compound  case  functional  remark  result
clean Ru(0001)  bis(cyclopentadienyl)ruthenium adsorbed on a full inhibitor layer of acetylacetone (enol) (bound by Hacac → C5H7O2* + ½ H2; 2.5 per nm²), slab cell with a surface area of 1.57 nm²  transition-state theory on rev-vdW-DF2//r2SCAN+rVV10  not checked against measurements; with estimated vibrations  Arrhenius E_des for intact molecular desorption at 250 °C 0.60 eV; log10 of the molecular desorption rate constant in s⁻¹ at 150 °C 9.2; log10 of the molecular desorption rate constant in s⁻¹ at 250 °C 10.6; log10 of the molecular desorption rate constant in s⁻¹ at 350 °C 11.5
a-SiO₂ with a surface OH coverage of 4.1 per nm²  SiH3Cl adsorbed, slab cell with a surface area of 1.45 nm²  transition-state theory on ωB97M-V//r2SCAN+rVV10  not checked against measurements; one patch of a glass that a learned potential made; the slab has a lower form  Arrhenius E_des for intact molecular desorption at 250 °C 0.48 eV; log10 of the molecular desorption rate constant in s⁻¹ at 150 °C 9.4; log10 of the molecular desorption rate constant in s⁻¹ at 250 °C 10.5; log10 of the molecular desorption rate constant in s⁻¹ at 350 °C 11.3; log10 of the molecular desorption rate constant in s⁻¹ at 450 °C 11.8